- (101)-oriented α-cristobalite SiO2 with surface concentrations of 2.4 × 10¹⁴ OSi(CH3)3/cm² and 2.4 × 10¹⁴ OH/cm², C atom (in C5H2F6O2; bonded to 2 C and O) of reacted hexafluoroacetylacetone (enol) (turned into C6H5F6O2 (with CH3 from the slab, on Si)), θ = 0.61 nm⁻²: PBEsol ΔSCF on r²SCAN+rVV10 geometries (remark: not checked against measurements; one of several forms of this termination; other products may be lower) chemical shift in C 1s binding energy against C bonded to O and 2 C in gaseous 1,1,1,5,5,5-hexafluoro-2,4-pentanedione (bonds of 1.23, 1.43 and 1.54 Å to heavy atoms) -2.62 eV